First-principles data

r²SCAN with HSE06 band edges predicts that a Sr vacancy (VSr) in scheelite-type SrZnF4 has a zero phonon line (electron capture at charge -1) of 6.30 eV, a relaxation energy (electron capture at charge -1) of 3.03 eV, a mean phonon energy (electron capture at charge -1) of 39 meV, a lower bound on the Huang Rhys factor (electron capture at charge -1) of 77.0, a classical barrier to nonradiative capture (electron capture at charge -1) of 0.88 eV and an emission peak if radiative (electron capture at charge -1) of 3.27 eV.